{"formula": "KReBr6", "sg": "#148", "case": "Ru_{Re} defect, 1 in 4", "xc": "r2SCAN+SOC", "maximum absolute local orbital moment [μB]": 0.072}
{"formula": "magnesium metavanadate (MgV2O6)", "sg": "#12", "case": "Sc_{V} defect, 1 in 6", "xc": "PBEsol+SOC", "remark": "doubtful", "maximum absolute local orbital moment [μB]": 0.002}
{"formula": "NdAlH6(11-20) slab", "sg": "#166", "case": "6.3 Å film", "xc": "PBEsol+SOC", "remark": "doubtful: differences from other cells or methods may come from unequal k-meshes, smearings or other settings", "maximum absolute local orbital moment [μB]": 1.625}
{"formula": "Li6FeCl8", "sg": "#225", "case": "Br_{Cl} defect (6-fold site), 6.25% Br", "xc": "PBEsol+U+SOC", "remark": "doubtful: the cells may be in different spin or electronic states, so their differences needn't come from the stated change", "maximum absolute local orbital moment [μB]": 0.110}
{"formula": "HfPd3", "sg": "Pm-3m", "case": "Ti substituting for Hf, 1 in 8", "xc": "PBEsol+SOC", "maximum absolute local orbital moment [μB]": 0.007}
{"formula": "cubic aluminum phosphide", "case": "Ir_{Al} defect, 1 in 27", "xc": "HSE06+SOC", "maximum absolute local orbital moment [μB]": 0.324}
{"formula": "In4GaAl3N8", "sg": "#8", "case": "neutral V_{Al} defect (site 2 of 3), 32-atom cell", "xc": "PBEsol+SOC", "maximum absolute local orbital moment [μB]": 0.001}
{"formula": "WMo2Cr", "sg": "#216", "xc": "PBEsol+SOC", "maximum absolute local orbital moment [μB]": 0.004}
{"formula": "arsenic pentaselenide (As2Se5)", "sg": "#43", "case": "P_{Se} defect (next to 1 As and 1 Se), 1 in 20", "xc": "PBEsol+SOC", "maximum absolute local orbital moment [μB]": 0.002}